DFT results

| Compound | Symmetry | System | Theory | Remark | Result |
|---|---|---|---|---|---|
| α-quartz SiO2 | P3221 | Na on Si's site | HSE06 | not converged with the cell's size; the host's gap may be too narrow | charge-state transition level (3+/+) referenced to the VBM 0.94 eV; charge-state transition level (3+/+) under the CBM 6.88 eV |
| isolated Mo atom on suspended pristine graphene | - | - | r2SCAN+rVV10 | this method missed its lab check | binding energy at the most stable site, relative to the free atom (positive = bound) 0.30 eV; ETS (through-sheet penetration, free atom = 0) 7.02 eV; most favourable site energy per Mo atom relative to bulk Mo 5.70 eV; energy relative to bulk Mo at the transition state for passing through 13.02 eV |
| bare Ir(111) surface | - | reaction MoOCl4 → MoOCl3* + Cl*, in-plane cell area 1.02 nm², pressure of the gas 10 Pa | transition-state theory on optB88-vdW//r2SCAN+rVV10 | r2SCAN+rVV10 missed its lab check on sticking probabilities; a lower, reacted state exists; other bonds change too; the adsorbed molecule has a nearly broken bond | Arrhenius activation energy referenced to the adsorbed state at 250 °C 0.15 eV; log10 of the rate constant from the adsorbed state in s⁻¹ at 250 °C 11.4; base-10 logarithm of the per-site forward rate in s⁻¹ at 250 °C, assuming no reverse reaction 4.2 |
| β-Si3N4(0001) with 6.0 OH and 6.0 NH per nm², carrying the product of O-H* + Ru(tmm)(CO)3 → O-Ru(CO)3(tmm·H)* | - | reaction Ru(CO)3(tmm·H)* + H2 → Ru(CO)2(tmm·H)(H2)* + CO, 1.50 nm² cell, gas at 10 Pa | transition-state theory on optB88-vdW//r2SCAN+rVV10 | not checked against measurements; a lower path may exist; the ligand could probably leave far faster unaided; the slab has a lower form | log10(net TOF / s⁻¹) at 150 °C, without competing reactions -6.8; log10(net TOF / s⁻¹) at 250 °C, without competing reactions -4.4; log10(net TOF / s⁻¹) at 350 °C, without competing reactions -2.8; log10(net TOF / s⁻¹) at 450 °C, without competing reactions -1.6 |